| Formula | Symmetry | Case | Method | Remark | Result |
|---|---|---|---|---|---|
| Zr2N2Te | P-3m1 | - | BLYP | doubtful: it includes the strain energy of another functional's geometry | relative energy vs. the P63/mmc polymorph 5.14 meV/atom |
| wurtzite mercuric telluride | - | - | r2SCAN | - | relative energy vs. the P63/mmc polymorph -135.7 meV/atom |
| Ni2In-type calcium hydride | - | unrelaxed symmetry: Cmcm | PBEsol+D3 | - | relative energy vs. the P63/mmc polymorph 0.00 meV/atom |
| Ca-Cu-Bi compound CaCuBi | #62 | - | HSE06 | doubtful: it includes the strain energy of another functional's geometry | relative energy vs. the P63/mmc polymorph 15.60 meV/atom |
| CaCuAs | P-62m | - | rMS-RPBEl | - | relative energy vs. the P63/mmc polymorph 105.0 meV/atom |
| Ti-Ni compound TiNi₃ | #59 | - | LDA | doubtful: it includes the strain energy of another functional's geometry | relative energy vs. the P63/mmc polymorph 61.02 meV/atom |
| Co3Si | Pmmn | - | PET-OMat-S (machine-learned potential) | - | relative energy vs. the P63/mmc polymorph -14.42 meV/atom |
| D03 Mn3Ga | Fm-3m | - | r2SCAN | not the ground state | relative energy vs. the P63/mmc polymorph 66.50 meV/atom; VRH Poisson's ratio 0.301 |
| Ba-Sn compound BaSn | #123 | - | TPSS | doubtful: it includes the strain energy of another functional's geometry | relative energy vs. the P63/mmc polymorph -92.62 meV/atom |
| iridium antimonide IrSb | #186 | - | RPA@r²SCAN | - | relative energy vs. the P63/mmc polymorph 553.9 meV/atom |
| TiO₂ (titania) | #180 | P6222 starting geometry | Buckingham (force field) | - | relative energy vs. the P63/mmc polymorph 13.80 meV/atom |
| LiS | F-43m | - | WC | doubtful: it includes the strain energy of another functional's geometry | relative energy vs. the P63/mmc polymorph 679.4 meV/atom |
| PdTe | Fm-3m | - | RPA@r²SCAN | - | relative energy vs. the P63/mmc polymorph 63.50 meV/atom |
| Cu2In | I4/mmm | - | RPA@r²SCAN | - | relative energy vs. the P63/mmc polymorph -17.61 meV/atom |
| epsilon-indium monoselenide | - | - | r²SCAN+SOC | doubtful: it includes the strain energy of another functional's geometry | relative energy vs. the P63/mmc polymorph 0.40 meV/atom |
| calcium mercury germanide CaHgGe | #129 | - | LDA (VWN) | doubtful: it includes the strain energy of another functional's geometry | relative energy vs. the P63/mmc polymorph 58.04 meV/atom |
| V-Al compound V₃Al | #63 | - | LDA | doubtful: it includes the strain energy of another functional's geometry | relative energy vs. the P63/mmc polymorph -98.56 meV/atom |
| N | P42/mnm | - | r2SCAN | doubtful: it includes the strain energy of another functional's geometry | relative energy vs. the P63/mmc polymorph -9.14 meV/atom |
| Mn-Sn compound Mn₃Sn | #225 | - | AM05 | not the ground state; doubtful: it includes the strain energy of another functional's geometry | relative energy vs. the P63/mmc polymorph 78.55 meV/atom |
| IrSn | Pm-3m | - | optB88-vdW | doubtful: it includes the strain energy of another functional's geometry | relative energy vs. the P63/mmc polymorph 358.7 meV/atom |
| MoN (molybdenum mononitride) | #62 | - | HSE06 | doubtful: it includes the strain energy of another functional's geometry | relative energy vs. the P63/mmc polymorph -22.51 meV/atom |
| molybdenum gallium carbide Mo₂GaC | #187 | - | RPA@r²SCAN | - | relative energy vs. the P63/mmc polymorph 54.40 meV/atom |
| Pt-Sn compound PtSn | #221 | - | LDA (VWN) | doubtful: it includes the strain energy of another functional's geometry | relative energy vs. the P63/mmc polymorph 379.4 meV/atom |
| Ni-In compound Ni₂In | #227 | - | RPA@r²SCAN | - | relative energy vs. the P63/mmc polymorph -9.89 meV/atom |
| LiO (lithium peroxide) | #225 | - | SevenNet-l3i5 (machine-learned potential) | - | relative energy vs. the P63/mmc polymorph 397.2 meV/atom |
| Y-Zn-Ga compound YZnGa | #187 | - | LDA | doubtful: it includes the strain energy of another functional's geometry | relative energy vs. the P63/mmc polymorph 9.82 meV/atom |
| rhenium gallium carbide Re₂GaC | #12 | - | RPA@r²SCAN | - | relative energy vs. the P63/mmc polymorph -10.44 meV/atom |
| Pd | Im-3m | - | GFN1-xTB (tight binding) | - | relative energy vs. the P63/mmc polymorph 6.10 meV/atom |